Computed values

* CaLa2Hg3 in P4/mmm: BEEF-vdW formation energy -0.42 eV per atom